DFT results

gas-phase reaction Ru(C2H5)Cp(CO) + SiF(OH)(OSiH3)2 → RuH(OSiF(OSiH3)2)(C2H5)Cp(CO), second reactant: a molecular model of a silanol beside a fluoride; surface modeled: silica / transition-state theory with Eckart tunneling on ωB97M-V//ωB97X-D3(BJ) (remark: not checked against measurements) / log10 of the rate constant in cm³ molecule⁻¹ s⁻¹ (100 °C, high-pressure limit) -26.4 / log10 of the rate constant in cm³ molecule⁻¹ s⁻¹ (200 °C, high-pressure limit) -24.5 / log10 of the rate constant in cm³ molecule⁻¹ s⁻¹ (300 °C, high-pressure limit) -23.3 / log10 of the rate constant in cm³ molecule⁻¹ s⁻¹ (400 °C, high-pressure limit) -22.3
gas-phase dissociation Ti(NH2)(NMe2) → Ti(NMe2) + NH2 / PBE0-D3(BJ)//ωB97X-D3(BJ) (remark: not checked against measurements; a structure keeps a stray imaginary mode; a ground state's spin is unsure) / bond dissociation energy at 0 K 3.97 eV
alpha-quartz SiO<sub>2</sub> (No. 154), substitutional Mg on the Si site, charge -1, spin 1/2, about C1 symmetry, nucleus: O with 2 Si at 1.61 to 1.62 Å, 2.58 Å from the atom with the most spin / HSE (remark: HSE06, which gave the structure, may spread the hole too far) / isotropic ¹⁷O hyperfine coupling a -2.05 MHz / axial ¹⁷O hyperfine coupling b (A∥ = a + 2b) -9.62 MHz / quadrupole coupling eQVzz/h of ¹⁷O -5.27 MHz / field-gradient asymmetry η 0.45 / net spin on the atom (in its Voronoi cell) 0.050 electrons / net s spin on the atom (in its PAW sphere) 0.001 electrons
bare amorphous InGaZnO4, surface Ga atom (bonded to 4 O, and to F of the adsorbate; 0.9 Å below the adsorbate-free surface's top heavy atom) beside reacted XeF2 (split into Xe (on Zn) and 2 × F (on Ga)), coverage 0.86 per nm² / PBEsol ΔSCF on r2SCAN+rVV10 geometries (remark: its lab check passed, but had no case like this; one small patch, and a learned potential made the glass; its calibration, in a metal, may not carry over; other products may be lower) / core-level Ga 2p3/2 binding energy (from the vacuum level of the adsorbate-free surface, calibrated to one measured line) 1123.50 eV